First-principles data

| crystal | symmetry | method | lowest optical phonon at the zone centre (negative if imaginary) [cm⁻¹] |
|---|---|---|---|
| Hf3NbAl2 | P-3m1 | PBEsol | 58.52 |
| bismuth niobate (BiNbO4) | C2/c, no. 15 | MACE-MPA-0 (machine-learned potential) | 70.39 |
| MgNb2Ir2 | P4/mbm, no. 127 | PBEsol | 65.60 |
| BaMgSnAs2 | Cmc21, no. 36 | PET-OMat-S (machine-learned potential) | 47.13 |
| Ba3Mg2As4 | C2/m, no. 12 | SevenNet-l3i5 (machine-learned potential) | 52.91 |
| PdAuAgCu | P4mm | PET-MAD-S 1.6 (machine-learned potential) | 74.49 |
| MnCoNi2 | I4/mmm, no. 139 | PET-OMat-S (machine-learned potential) | 188.1 |
| CaCu2Al | R-3m, no. 166 | PET-OMat-S (machine-learned potential) | 114.8 |
| CrRu5Al4 | P4/mmm, no. 123 | PBEsol | 87.41 |
| TiSi2C3 | P3m1, no. 156 | PBEsol | 128.5 |
| MnFe2Ge | F-43m | PET-OMat-S (machine-learned potential) | 188.6 |
| SrGa2Al | Pnma, no. 62 | PET-MAD-S 1.6 (machine-learned potential) | 54.74 |